* (010) orthorhombic bismuth orthovanadate surface, 5.9 Å thick: DFT-PBEsol computed band-gap energy 2.70 eV
* (110) Cu9Ag surface (P4/mmm), 3.7 Å thick: DFT-PBEsol E_vac − EF 4.74 eV